{"compound": "rhombohedral InBNSb", "space_group": "R3m", "method": "DFT (PBEsol)", "density of states N(E) averaged over approximately E_F ± 0.2 eV [states/eV per atom]": 0.137, "Voigt–Reuss–Hill shear modulus [GPa]": 48.49, "Hill-averaged Young's modulus [GPa]": 124.5, "c11 [GPa]": 180.6, "c12 [GPa]": 61.92, "c13 [GPa]": 40.84}
{"compound": "cubic ordered K0.25Li0.75", "space_group": "Fm-3m", "method": "SCAN", "density of states N(E) averaged over approximately E_F ± 0.4 eV [states/eV per atom]": 0.536}